At the transition-state theory on ωB97M-V//r²SCAN+rVV10 level, tetrakis(dimethylamido)titanium adsorbed on a full inhibitor layer of bis(dimethylamino)dimethylsilane (bound by SiMe2(NMe2)2 + H* → SiC4H12N* + C2H7N; 2.1 per nm²) on amorphous SiO2 with 4.1×10¹⁴ OH/cm² (1.45 nm² surface unit cell, gas-phase pressure of 10 Pa) (remark: not checked against measurements; one patch of a glass that a learned potential made; the slab has a lower form; with estimated vibrations) shows a log10(equilibrium coverage) of the molecularly adsorbed species at 250 °C, as a fraction of sites and with reactions neglected of -8.1.